yttrium aluminum nitride (Y2AlN3) (C2/m, #12) was studied in r2SCAN, where its cell volume per atom equals 12.8 A^3/atom.
Antimony substituting for selenium (SbSe) in a sheet of WMoS3Se (1 in 6) was studied in r2SCAN (remark: doubtful), where its work function Φ equals 5.50 eV.
La2IrRhB2N2 (P-4m2, #115) was studied in r2SCAN, where its cell volume per atom equals 14.1 A^3/atom.
Within LDA, a neutral tantalum vacancy defect (VTa) (6-fold site) in strontium tantalum oxide (Sr2Ta5O9) (P4/mmm, #123) (32-atom cell, from the pure elements) (remark: doubtful: it includes the strain energy of another functional's geometry) is found to have a defect formation energy of 5.35 eV.
Within r2SCAN, neutral gadolinium on the copper site (GdCu) in A-site-ordered perovskite GdMn4Cu3O12 (40-atom cell) is found to have a density of electronic states g(E) within roughly 0.4 eV on either side of the Fermi level of 0.241 states/eV per atom, a spin polarisation in the vicinity of the Fermi level of -0.61 %, a net spin magnetization integrated over the cell of 51.94 Bohr magnetons and a maximum spin magnetic moment on a single atom of 6.959 Bohr magnetons.
A neutral Zn vacancy (site 1 of 5) in MgZn5S2Se4 (Cm) (24-atom cell) was studied in rev-vdW-DF2, where its calculated largest gap near E_F equals 1.572 eV and its calculated HOMO-LUMO energy gap ΔE_HL equals 0.000 eV.
Ba2C2Br (C2/c, #15) was studied in TM, where its cell volume per atom equals 27.3 A^3/atom.
Within HISS, intermetallic TaCo2Al (Fm-3m, #225) is found to have a calculated bandgap energy of 0.00 eV.
Within PBEsol, intermetallic BaCo2Ga5 (Immm, #71) is found to have a density of electronic states g(E) within roughly 0.2 eV on either side of the Fermi level of 0.576 states/eV per atom.
hafnium vanadium phosphide (HfV6P4) (P-6m2, #187) was studied in MS0 (remark: doubtful: the average over energy may be far from the value at the Fermi level itself, and can even change the other way), where its density of electronic states g(E) within roughly 0.4 eV on either side of the Fermi level equals 0.748 states/eV per atom.
intermetallic Zn4Al3(0001) surface (P63/m, #176) (9.2 Å film) was studied in HSEsol, where its calculated bandgap energy equals 0.00 eV.
The (100) surface of CaFeSn3 (I4mm) (9.4 Å film) was studied in MACE-MPA-0 (machine-learned potential) (remark: doubtful: the cells may differ in a second way, such as a distortion that only some of them made, so their differences needn't come from the stated change), where its E_surf equals 0.57 J m⁻².
Neutral aluminum on the molybdenum site (AlMo) in intermetallic Mo2Zn9Al3 (P-3m1, #164) (42-atom cell, from the pure elements) was studied in HSE06 (remark: doubtful: it includes the strain energy of another functional's geometry), where its defect formation energy equals 2.31 eV.
Within r2SCAN+rVV10, neutral germanium on the titanium site (GeTi) in titanium nickel germanide (TiNi6Ge) (P4/mmm, #123) (32-atom cell, from the pure elements) is found to have a defect formation energy of 1.02 eV.
Within SCAN+rVV10, lead cadmium sulfide (Pb2CdS3) (Imm2, #44) is found to have a calculated bandgap energy of 0.90 eV.
intermetallic Mg2NiGa3(0 1 0) surface (Cmcm, #63) (4.2 Å film) was studied in HSE06, where its calculated bandgap energy equals 0.00 eV.
MgCu2SiSSe3 (Cm, #8) was studied in PBEsol (remark: doubtful), where its average ε_∞ equals 8.124 and its directionally averaged long-wavelength refractive index equals 2.850.
copper tin oxide (CuSnO2) (P4mm, #99) was studied in TM (remark: doubtful: it includes the strain energy of another functional's geometry), where its E_mix (ref. SnO and CuO, both P4/nmm) equals 52.62 meV/atom.
intermetallic CoNiCu5 (C2/c, #15) was studied in r2SCAN, where its density of electronic states g(E) within roughly 0.4 eV on either side of the Fermi level equals 0.512 states/eV per atom, its spin polarisation in the vicinity of the Fermi level equals -31.14 % and its maximum spin magnetic moment on a single atom equals 1.904 Bohr magnetons.
Within PBEsol, the (11-20) face of molybdenum ruthenium cobalt silicide (Mo3RuCo2Si3) (P3m1, #156) (5.9 Å film) is found to have a work function Φ of 4.47 eV.
Within PET-OMat-S (machine-learned potential), a neutral gallium vacancy defect (VGa) (next to 4 Sb) in InGa3N2Sb2 (R3m, #160) (32-atom cell, from the pure elements) is found to have a defect formation energy of -1.04 eV.
Mn substituting for Ir in Ca2IrInN (P4/mmm) (1 in 6) was studied in r2SCAN+rVV10, where its density of electronic states g(E) within roughly 0.4 eV on either side of the Fermi level equals 0.413 states/eV per atom, its spin polarisation in the vicinity of the Fermi level equals 5.46 % and its maximum spin magnetic moment on a single atom equals 3.040 Bohr magnetons.
Hf3ZrSe8 (P1) was studied in WC, where its calculated bandgap energy equals 0.60 eV.
A (11-20) thin film of Zr4CSb2As (about 7 Å thick, with Bi for the outermost Sb) was studied in LDA, where its work function Φ equals 3.95 eV.